First-principles data

Crystal; System; Functional; Remark; Result
gaseous Sn(SMe)3; name: tris(methanethiolato)tin; ωB97M-V//ωB97X-D3(BJ); not checked against measurements; adiabatic electron affinity 2.92 eV
gaseous In(OH); name: hydroxoindium; PBE0-D3(BJ)//ωB97X-D3(BJ); "not checked against measurements; more diffuse functions might bind the anion more"; "adiabatic electron affinity 0.15 eV; anion vertical detachment energy 0.21 eV"